- the reaction BH2OC(CH3)(CHC(CH3)(O))* → BHOC(CH3)(CHC(CH3)(O))* + H* on Rh(211): r²SCAN+rVV10//rev-vdW-DF2 (remark: the same calculation in rev-vdW-DF2 missed its lab check; the slab's lower magnetic state isn't used) reaction barrier measured from the adsorbed reactant 0.28 eV, transition-state energy referenced to the vapor-phase reactant -2.94 eV
- bare Ru(0001), surface Ru atom (bonded to 9 Ru, and to C of the adsorbate; level with the adsorbate-free surface's top heavy atom; one of 3 alike) beside reacted AlHMe2 (split into CH4Al (on Ru) and CH3 (on Ru)), coverage 0.99 per nm²: RPBE ΔSCF on r²SCAN+rVV10 geometries (remark: its lab check passed, but had no case like this; other products may be lower) Ru 3d5/2 XPS peak position on a Fermi-referenced binding-energy scale calibrated with one measured line 279.79 eV, Ru 3d5/2 binding energy shift relative to the substrate peak -0.21 eV
- parallel bilayer of PtS2 on H-MoTe2 in AbA BcA stacking, bottom-up stacking notation, uppercase anions, strained into a commensurate 1×1 cell: HSE06-D3(BJ) on r²SCAN+rVV10 geometries (remark: not checked against measurements) out-of-plane potential difference (top minus bottom, in vacuum) -306.6 mV
- amorphous InGaZnO4 (cooled at 3 K/ps), O atom (bonded to 2 Ga and 1 Zn; 3.70 Å from the defect) at interstitial H (charge +1; as a hydroxyl; nearest metals Ga at 2.4 Å, In at 2.6 Å, Zn at 2.7 Å, Zn at 2.7 Å and Ga at 2.9 Å): r²SCAN (remark: not checked against measurements; a learned potential made the glass; without the cell's charged background, about 0.2 eV higher per unit of positive charge; with the core hole its sign may differ) O 1s binding energy shift without final-state effects, relative to the O average in the defect-free film 0.11 eV, initial-state ΔBE(O 1s) vs. the same atom without the defect -0.12 eV
- reaction Ti(CH3CH(CH3)O)4(g) + 2 SiH4(g) → TiSi2(s) + 4 CH3C(CH3)O(g) + 6 H2(g): rev-vdW-DF2 (remark: this method missed its lab check, putting depositions too far uphill) electronic contribution to the reaction energy 5.15 eV, Gibbs reaction energy at 200 °C, all gases at 1 bar each -0.34 eV, Gibbs reaction energy at 300 °C, all gases at 1 bar each -1.31 eV, Gibbs reaction energy at 400 °C, all gases at 1 bar each -2.30 eV
- wurtzite GaN, tungsten in an interstitial position (W(i)), net magnetization 1 μB (q = +3), 2 μB (q = +2), metastable geometry for q = +2: HSE (remark: from an extrapolated curve; such barriers missed their lab check, and real ones can be far lower) classical barrier for electron capture at charge state +3 (configuration-coordinate diagram) 0.19 eV, hole capture barrier E_b (classical, CCD, initial charge state q = +2) 0.72 eV
- [LaF3(H2O)5] in aqueous solution, distorted dodecahedral, singlet: B3LYP-D4/C-PCM with no outer waters minimum lanthanum-to-fluorine bond distance 2.308 angstrom, longest bonded La–F distance 2.445 angstrom, shortest La–O(water) distance 2.677 angstrom, maximum La–O distance to coordinated water 2.913 angstrom
- thermal ALD of CoSi2 on Si-terminated CoSi2(111) from Co(iPr-dad)2, then SiHCl3, then H2, doses: 10 Pa for 2 s then 100 Pa for 10 s then 100 Pa for 10 s, with 5 s purges, iPr-dad: 1,4-diisopropyl-1,4-diazabutadiene: a mean-field microkinetic model on optB88-vdW//rev-vdW-DF2 (worse than guessing on published processes) (remark: this model missed its lab check; growth from the precursor alone may be false; the model has no sink for the precursor's carbon, so any that stays limits growth; some by-products' volatility is assumed; no growth of CoSi2, with solid Si3N4 favoured; that may be false, as this functional puts deposition too far uphill; not yet steady) net areal density of Co atoms added per cycle at 200 °C 0.00 atoms/nm², net areal density of Si atoms added per cycle at 200 °C 0.00 atoms/nm², net areal density of Co atoms added per cycle at 300 °C 0.015 atoms/nm², net areal density of Si atoms added per cycle at 300 °C 0.029 atoms/nm²
- Al8Mo3 (space group C2/m): RPBE (remark: not checked against measurements; it has a gap in HSE06, so may be no metal) specific Sharvin conductance, (111) plane 0.0150 ×10¹⁵ S/m², ⟨G/A⟩ in the ballistic limit, averaged over all plane normals 0.0171 ×10¹⁵ S/m²
- Mo(110)-(2×1) with 0.5 ML of O in threefold hollow sites, C atom (bonded to 2 C and O) of intact adsorbed hexafluoroacetylacetone (enol), coverage = 0.89/nm2: r²SCAN+rVV10 (remark: at best metastable, as a reacted form is lower) lower end of the C–C bond-length range 1.34 angstrom, max. C-C bond distance 1.51 angstrom, interatomic distance between bonded C and O atoms 1.36 angstrom, vertical offset Δz from the highest non-H atom of the pre-adsorption surface 1.6 angstrom
- Cu2O(100) with 5.6 bridging OH per 100 Å² (model for the native oxide on copper), reaction [C2H5O]* + MoCl5 → Cl* + [C2H5O]MoCl4 at a full inhibitor layer of ethanol (bound by EtOH + OH* → C2H5O* + H2O; 5.6 per nm²), 10 Pa gas pressure, 1.43 nm² cell: transition-state theory on r²SCAN+rVV10 (remark: not checked against measurements; from a constrained structure, not a true saddle; with estimated vibrations) decadic logarithm of the reaction probability per incident molecule at 400 °C -0.3
- a free-standing (100) film of 3 cation layers cut from body-centred tetragonal (P42/mnm) ZnO, indexed on a 5.5 × 5.5 × 3.3 Å cell, bare: r²SCAN on r²SCAN+rVV10 geometries (remark: not checked against measurements) surface energy per unit area (mean of both faces) 0.76 J m⁻², formation energy E_f with respect to bulk wurtzite (P63mc) 348.4 meV per cation, energy of the crystal that it was cut from relative to the bulk wurtzite (P63mc) phase 65.5 meV per cation, absolute vacuum-level difference between the two surfaces 0.00 eV
- Ti (space group P6_3/mmc, No. 194), copper impurity atoms dissolved: r²SCAN (remark: this method missed its lab check) equilibrium activation enthalpy of interstitial diffusion, with its most stable site as the zero of energy 2.02 eV
- amorphous In-Ga-Zn oxide (In:Ga:Zn = 2:1:2), In atom (bonded to 5 O; to 6 O without the defect; 2.50 Å from the defect) at an O vacancy (charge 0; the missing O was bonded to 3 In and 1 Ga; nearest metals Ga at 1.8 Å, In at 2.0 Å, In at 2.4 Å, In at 2.5 Å and Ga at 3.5 Å): LAK on r²SCAN geometries (remark: such values missed their lab check, which had only other elements; a learned potential made the glass) ¹¹⁵In nuclear quadrupole coupling constant (C_Q) -183 MHz
- Y_Hf defect at the head-to-tail 90° (011) domain wall in Pca21 HfO2, b–c exchange twin via (a,c,b), q = -1, defect at x = 0.5, y = 0.5, z = 0 in the non-polar parent cell, areal defect density on the wall 1/(74 Å²): PBEsol on r²SCAN+rVV10 geometries (remark: not checked against measurements; the periodic cell distorts the wall's potential step; the wall slides freely from some places; uncorrected for its images' field, which can attract the wall) domain-wall binding energy of the defect (positive = bound) 0.088 eV
- Hf(NEtMe)4 adsorbed on 4H-SiC(0001), with one OH on each top Si atom, non-dissociative adsorption, θ = 0.56 nm⁻²: r²SCAN+rVV10 (remark: an idealized termination) net Bader charge of the adsorbate 0.04 e, adsorption-induced change in vacuum level, ΔE_vac -0.10 eV
- HNEtMe adsorbed on bare RuAl(110), non-dissociative adsorption, θ = 1.00 nm⁻²: r²SCAN+rVV10 E_def,surf 0.09 eV, E_def(adsorbate) 0.10 eV, interaction energy between the deformed adsorbate and the deformed surface -1.68 eV, ΔE_c,nl on adsorption (nonlocal dispersion term) -0.41 eV
- gas-phase dissociative electron attachment e⁻ + YH(NHMe)2 → YH(NHMe) + NHMe⁻: r²SCAN-D4//ωB97X-D3(BJ) (remark: not checked against measurements) thermodynamic energy threshold E_thr at 0 K 3.47 eV
- gas-phase electron-impact dissociative ionization RuH(CO) + e⁻ → CO⁺ + RuH + 2e⁻: B2GP-PLYP-D3(BJ)//ωB97X-D3(BJ) (remark: not checked against measurements) thermodynamic energy threshold E_thr at 0 K 16.40 eV
- symmetric [1-100] tilt GB on the (11-28) plane in hcp Zr: r²SCAN (remark: not checked against measurements; r2SCAN puts another bulk phase lower; the work of separation may be too high; may not be converged; may depend on the cell's size; the boundary is a wide layer) W_sep 3.17 J m⁻²
- 5-layer stack of MoS2 in AbA BcB CbC BcB CaC stacking, bottom-up stacking notation, uppercase anions: rev-vdW-DF2 with spin-orbit coupling (remark: not checked against measurements) vacuum-aligned CBM at fractional position 0.53 along Γ→K (top-side vacuum reference) -4.673 eV, wavefunction weight on layer 1 from the bottom at the conduction band edge E_c 15 %, wavefunction weight on layer 2 from the bottom at the conduction band edge E_c 28 %, wavefunction weight on layer 3 from the bottom at the conduction band edge E_c 30 %, wavefunction weight on layer 4 from the bottom at the conduction band edge E_c 22 %, wavefunction weight on layer 5 from the bottom at the conduction band edge E_c 5 %
- HfB12 (space group Fm-3m, No. 225): optB88-vdW//rev-vdW-DF2 (remark: not checked against measurements) free energy of formation at 200 °C from harmonic phonons -0.209 eV per atom, free energy of formation at 300 °C from harmonic phonons -0.212 eV per atom, free energy of formation at 400 °C from harmonic phonons -0.214 eV per atom
- an isolated pair of neutral Sn and Sb atoms, lowest electronic state found, relative to the separate atoms: scalar-relativistic r²SCAN (remark: not checked against measurements) interaction energy at a separation of 1.4 Å 50.94 eV, interaction energy at a separation of 1.5 Å 33.26 eV, interaction energy at a separation of 1.6 Å 21.46 eV, interaction energy at a separation of 1.8 Å 7.943 eV, interaction energy at a separation of 2 Å 1.642 eV, interaction energy at a separation of 2.2 Å -1.105 eV
- SiMeCl3 adsorbed on bare α-Al2O3(0001), non-dissociative adsorption, θ = 0.73 nm⁻²: ωB97M-V//r²SCAN+rVV10 (remark: not checked against measurements; at best metastable, as a reacted form is lower in r2SCAN+rVV10) adsorption energy (negative if bound) -0.94 eV
- SrPdSn3 (space group I4mm, No. 107), cell and coordinates from the r²SCAN meta-GGA: LAK + Boltzmann transport with a constant mean free path (remark: the same calculation in r2SCAN missed its lab check) apparent carrier concentration from the magnitude of the mean Hall coefficient at 295 K 4.70 ×10²² cm⁻³, Hall-effect mobility at 295 K per nm of carrier mean free path 0.691 cm²/(V s)
- intermediate of the gas-phase ligand exchange Cu(Me-amd) + BH3 → CuH + BH2N(C(CH3)(NCH3))(CH3), singlet, with both the old and the new bonds; Me-amd: N,N'-dimethylacetamidinate: ωB97X-D3(BJ) relative entropy at 298 K and 1 bar (vs. separated reactants) -175.2 J/(mol K), internuclear distance R(Cu–B) of the additional bond between the two reactant fragments 2.07 angstrom, Cu-B MBO (additional reactant–reactant bond) 0.40, internuclear distance R(Cu–H) of the additional bond between the two reactant fragments 1.81 angstrom, Cu-H MBO (additional reactant–reactant bond) 0.24, Hirshfeld partial charge summed over the first reactant's atoms 0.36 e
- ZrO2 (polar orthorhombic Pca2₁) doped with B on 6.25% of the cation sublattice and charge-balanced by vacancies on 1.56% of O sites, σ = 0, single SQS configuration, Zr30B2O63: r²SCAN (remark: not checked against measurements) K_VRH 192 GPa, shear modulus G (VRH) 90 GPa
- the gas-phase reaction HfCpCl3 + Si(OH)(OSiH3)3 → Hf(OSi(OSiH3)3)Cl3 + CpH, second reactant: a molecular model of a lone silanol; surface modeled: silica: ωB97X-D3(BJ) entropy of reaction at 298 K and 1 bar -32.5 J/(mol K), ΔZPE of reaction -1.4 kJ/mol
- cubic diamond (C), substitutional mercury (HgC), ground-state structure at each charge state q: DD-r²SCAN (remark: the spin is unsure) V_rel (q = 0) 16.8 Å^3, minimum dE_f/dε over defect orientations for biaxial tensile strain in the (001) plane, charge state 0 -939 meV/%, maximum dE_f/dε over defect orientations for biaxial tensile strain in the (001) plane, charge state 0 -846 meV/%, lowest slope of formation energy vs. tensile strain among defect orientations, uniaxial stress along [110], charge 0 -547 meV/%, dE_f/dε for uniaxial stress ∥ [110] (ε > 0 in tension, q = 0, max. over orientations) -383 meV/%
- amorphous gallium-zinc oxide (5:1 Ga:Zn), H atom (neighbours Ga at 1.63 Å (which has 2 O), Ga at 1.70 Å (5 O); nearest O at 2.37 and 2.51 Å) at an O vacancy holding one H (charge -1; as H on metal; the missing O was bonded to 3 Ga; nearest metals Ga at 1.3 Å, Ga at 2.0 Å, Ga at 2.4 Å, Ga at 3.0 Å and Ga at 3.5 Å): LAK on r²SCAN geometries (remark: such values missed their lab check, which had only other elements; a learned potential made the glass; metals trap two of the electrons, and in HSE06 such forms are almost never as stable as charge +1) nuclear quadrupole coupling constant C_Q of ²H 0.111 MHz, electric field gradient asymmetry parameter 0.10
- gas-phase negative ion formation via e⁻ + MoF4Cl2 → MoF4Cl⁻ + Cl: B2GP-PLYP-D3(BJ)//ωB97X-D3(BJ) (remark: not checked against measurements) thermodynamic energy threshold E_thr at 0 K -1.58 eV
- decomposition of surface-bound W(C2H4)Br to surface-bound W(C2H4) and bromine adatom on W(110): r²SCAN+rVV10//rev-vdW-DF2 (remark: the same calculation in rev-vdW-DF2 missed its lab check) reaction barrier measured from the adsorbed reactant 0.53 eV